Simulation summary

Crystal; Space group; Case; Theory; Result
orthorhombic sodium technetium oxide NaTcO3; Pnma; bands: r2scan, kelvin: 600; r2SCAN+DMFT on the frontier bands at 600 K, paramagnetic; "paramagnetic gap from DMFT on the frontier bands 0.0 eV; mass enhancement from frontier-band DMFT 1.5"
orthorhombic copper oxide CuO2; Pbca; bands: r2scan, kelvin: 600; r2SCAN+DMFT on the frontier bands at 600 K, paramagnetic; "paramagnetic gap from DMFT on the frontier bands 1.4 eV; single-axis long-lived local moment of the paramagnetic phase with the frontier bands treated in DMFT 1 Bohr magnetons"